When TaGaAl (space group Cmcm) is calculated with DFT (r2SCAN), the absorptive part ε$_{2}$ of the interband dielectric function averaged from 800 to 2500 nm is 23.